Computed values

- Ge3SSe4Sn2 (space group R3m): r²SCAN (remark: doubtful: it relaxed to a cell whose proportions differ from the given one's by over 8%) lowest Γ-point phonon frequency excluding acoustic modes (imaginary reported as negative) 33.66 cm-1
- NiRuTa2 (space group P4/mmm): GGA-PBEsol elastic-constant Debye temperature TD 296.7 K